triclinic Hf$_4$S$_4$TeSe$_3$ [No. 1]
functional: SevenNet-l3i5 (machine-learned potential)
remark: doubtful: it includes the strain energy of another functional's geometry
enthalpy of formation: -1.4 eV/atom

trigonal SnGe [No. 164]
functional: rev-vdW-DF2
remark: doubtful: it includes the strain energy of another functional's geometry
enthalpy of formation: 0.1 eV/atom

HfZrS4 [C2/m]
functional: LDA
enthalpy of formation: -1.8 eV/atom

Cd2HF3 [Pn-3m]
functional: PET-MAD-S 1.6 (machine-learned potential)
enthalpy of formation: -1.7 eV/atom